Task: estimate the HSE result for Ta₃Cu₅ (P4/mmm) ((001)-plane biaxial strain: +2.4%).
Answer: density of states within about 0.2 eV of the Fermi level 0.678 states/eV per atom

Task: estimate the OFR2 result for ordered TiPtSe₂.₅Te₁.₅ (P3m1).
Answer: density of states within about 0.4 eV of the Fermi level 0.500 states/eV per atom